r2SCAN meta-GGA run on amorphous gallium-zinc oxide (2:1 Ga:Zn), O atom (bonded to 1 Ga and 2 Zn; 3.26 Å from the defect) at interstitial H (charge +1; as a hydroxyl; nearest metals Ga at 2.2 Å, Ga at 2.4 Å, Ga at 2.6 Å, Ga at 3.1 Å and Zn at 3.3 Å) (remark: not checked against measurements; a learned potential made the glass; without the cell's charged background, about 0.2 eV higher per unit of positive charge; with the core hole its sign may differ) finished: initial-state contribution to the O 1s binding energy shift from the average over O atoms in the defect-free film = -0.82 eV, initial-state chemical shift of the O 1s XPS binding energy from the same atom's defect-free value = -0.04 eV